Simulation summary

crystal; space group; system; theory; result
YLuO2I2; Pmma, no. 51; -; HSE06; calculated band gap 4.3 eV
MnPdF6; P21/c; -; r²SCAN+U; formation energy -2.1 eV per atom
NiLuAs; P63/mmc, no. 194; -; r²SCAN; formation energy -1.1 eV per atom
CdTlI2Cl; Cmcm, no. 63; spin polarisation off; r²SCAN; volume 34 Å³ per atom